With r2SCAN+rVV10, we obtain for LaFrS$_{2}$ (R$\bar{3}$m) an average Fr Bader charge of 0.79 e, an average La Bader charge of 1.93 e and an average S Bader charge of -1.36 e. Calculations on Ba2Al3Si2 (C2/m) with DFT (r2SCAN) yield an average Ba Bader charge of 1.18 e, an average Al Bader charge of 0.50 e and an average Si Bader charge of -1.94 e. Calculations on Al$_{2}$GaScO$_{6}$ (C2/c) with DFT (r2SCAN) yield an average Sc Bader charge of 2.12 e, an average Ga Bader charge of 2.03 e, an average Al Bader charge of 2.56 e and an average O Bader charge of -1.55 e. Calculations on TaBiO$_{4}$ (Pnc2) with DFT (r2SCAN) yield an average Bi Bader charge of 2.06 e, an average Ta Bader charge of 2.97 e and an average O Bader charge of -1.26 e. With r2SCAN+U, we obtain for SnInCo$_{2}$O$_{6}$ (R3) an average Co Bader charge of 1.46 e, an average In Bader charge of 1.98 e, an average Sn Bader charge of 2.54 e and an average O Bader charge of -1.24 e. With r2SCAN+rVV10, we obtain for Ag2HgGeTeS3 (Cm) an average Ag Bader charge of 0.37 e, an average Hg Bader charge of 0.46 e, an average Ge Bader charge of 1.18 e, an average Te Bader charge of -0.18 e and an average S Bader charge of -0.74 e. With r2SCAN+rVV10, we obtain for C$_{4}$H$_{8}$Br$_{4}$Si (P$\bar{4}$2$_{1}$c) an average Si Bader charge of 2.93 e, an average C Bader charge of -0.76 e, an average H Bader charge of 0.10 e and an average Br Bader charge of -0.17 e. With r2SCAN+rVV10, we obtain for C$_{6}$H$_{4}$CuN$_{4}$O$_{2}$ (P2$_{1}$2$_{1}$2$_{1}$) an average Cu Bader charge of 1.19 e, an average C Bader charge of 0.46 e, an average O Bader charge of -1.22 e, an average N Bader charge of -0.49 e and an average H Bader charge of 0.10 e. With DFT (r2SCAN), we obtain for AgCuBaAs$_{2}$ (I$\bar{4}$m2) an average Ba Bader charge of 1.32 e, an average Cu Bader charge of 0.15 e, an average Ag Bader charge of -0.03 e and an average As Bader charge of -0.72 e. Calculations on BiIn2SnTe4 (P2/m) with r2SCAN+rVV10 yield an average Bi Bader charge of 0.69 e, an average In Bader charge of 0.62 e, an average Sn Bader charge of 0.67 e and an average Te Bader charge of -0.65 e. With DFT (r2SCAN), we obtain for YNi4Cu8 (I4/mmm) an average Y Bader charge of 1.79 e, an average Ni Bader charge of -0.26 e and an average Cu Bader charge of -0.09 e. With DFT (r2SCAN), we obtain for Cs2ThF6 (Immm) an average Cs Bader charge of 0.93 e, an average Th Bader charge of 3.01 e and an average F Bader charge of -0.81 e. Calculations on SnPdNb (P6$_{3}$/mmc) with DFT (r2SCAN) yield an average Nb Bader charge of 0.92 e, an average Pd Bader charge of -0.91 e and an average Sn Bader charge of -0.01 e. With DFT (r2SCAN), we obtain for MoY$_{3}$C$_{3}$ (Cmcm) an average Y Bader charge of 1.77 e, an average Mo Bader charge of 0.55 e and an average C Bader charge of -1.95 e. With DFT (r2SCAN), we obtain for AlCuPdTi (F$\bar{4}$3m) an average Ti Bader charge of 1.44 e, an average Pd Bader charge of -1.97 e, an average Cu Bader charge of -0.85 e and an average Al Bader charge of 1.38 e. Calculations on BaPt3GeSb (Cmcm) with DFT (r2SCAN) yield an average Ba Bader charge of 1.46 e, an average Pt Bader charge of -0.87 e, an average Ge Bader charge of 0.61 e and an average Sb Bader charge of 0.54 e. Calculations on Pd$_{4}$CoSc$_{5}$ (P4/mmm) with DFT (r2SCAN) yield an average Sc Bader charge of 1.56 e, an average Co Bader charge of -1.50 e and an average Pd Bader charge of -1.58 e. With r2SCAN+rVV10, we obtain for BaAgAs (P63/mmc) an average Ba Bader charge of 1.34 e, an average Ag Bader charge of -0.20 e and an average As Bader charge of -1.13 e. With DFT (r2SCAN), we obtain for V$_{2}$CdCs$_{2}$O$_{6}$Cl$_{2}$ (Cm) an average Cs Bader charge of 0.90 e, an average Cd Bader charge of 1.33 e, an average V Bader charge of 2.24 e, an average O Bader charge of -1.02 e and an average Cl Bader charge of -0.73 e. Calculations on Cu$_{3}$Pd$_{2}$La (Cmmm) with DFT (r2SCAN) yield an average La Bader charge of 1.60 e, an average Pd Bader charge of -0.63 e and an average Cu Bader charge of -0.11 e. With r2SCAN+rVV10, we obtain for Ca$_{7}$SBr$_{12}$ (R$\bar{3}$) an average Ca Bader charge of 1.55 e, an average S Bader charge of -1.53 e and an average Br Bader charge of -0.78 e. With r2SCAN+rVV10, we obtain for ZrH2I2Br2 (C2/m) an average Zr Bader charge of 2.12 e, an average H Bader charge of -0.01 e, an average I Bader charge of -0.49 e and an average Br Bader charge of -0.56 e. With DFT (r2SCAN), we obtain for Al$_{2}$PdMg (Cmcm) an average Mg Bader charge of 1.59 e, an average Pd Bader charge of -3.51 e and an average Al Bader charge of 0.96 e. Calculations on MnCrVNb (F$\bar{4}$3m) with DFT (r2SCAN) yield an average Nb Bader charge of 0.43 e, an average V Bader charge of 0.64 e, an average Cr Bader charge of -0.30 e and an average Mn Bader charge of -0.77 e. Calculations on InRh$_{4}$MgSc$_{2}$ (R$\bar{3}$m) with DFT (r2SCAN) yield an average Sc Bader charge of 1.59 e, an average Mg Bader charge of 1.58 e, an average Rh Bader charge of -1.30 e and an average In Bader charge of 0.44 e. With DFT (r2SCAN), we obtain for Sn$_{4}$Zn$_{3}$Ba$_{2}$Ge (P$\bar{4}$m2) an average Ba Bader charge of 1.28 e, an average Zn Bader charge of -0.11 e, an average Sn Bader charge of -0.43 e and an average Ge Bader charge of -0.48 e. With r2SCAN+U+rVV10, we obtain for CoOHF (R3m) an average Co Bader charge of 1.47 e, an average O Bader charge of -1.30 e, an average H Bader charge of 0.64 e and an average F Bader charge of -0.80 e. With DFT (r2SCAN), we obtain for LiSr$_{2}$CN$_{2}$Br$_{3}$ (Fd$\bar{3}$m) an average Li Bader charge of 0.92 e, an average Sr Bader charge of 1.62 e, an average C Bader charge of 1.73 e, an average N Bader charge of -1.66 e and an average Br Bader charge of -0.85 e. Calculations on AlTlK$_{2}$F$_{6}$ (R$\bar{3}$) with DFT (r2SCAN) yield an average K Bader charge of 0.90 e, an average Tl Bader charge of 0.88 e, an average Al Bader charge of 2.63 e and an average F Bader charge of -0.89 e. With DFT (r2SCAN), we obtain for Fe$_{2}$Sc$_{3}$Ge$_{3}$ (Cmcm) an average Sc Bader charge of 1.52 e, an average Fe Bader charge of -0.29 e and an average Ge Bader charge of -1.32 e. Calculations on Ti4MnRu3 (P4/mmm) with DFT (r2SCAN) yield an average Ti Bader charge of 1.34 e, an average Mn Bader charge of -0.91 e and an average Ru Bader charge of -1.49 e. With DFT (r2SCAN), we obtain for AgZr$_{2}$Sc (P4mm) an average Sc Bader charge of 1.21 e, an average Zr Bader charge of 0.06 e and an average Ag Bader charge of -1.33 e.